Simulation summary

With DFT-PBE, we obtain for MoNiSi (space group F-43m) a near-Fermi-level density of states (DOS, window half-width ≈ 0.4 eV) of 1.112 states/eV per atom, a spin polarization around the Fermi energy of 11.94 % and a highest spin magnetic moment among all atomic sites of 0.822 μ_B.
Calculations on Pt2CuAl (space group P4/mmm, tetragonal) with DFT-PBE yield a near-Fermi-level density of states (DOS, window half-width ≈ 0.4 eV) of 0.206 states/eV per atom.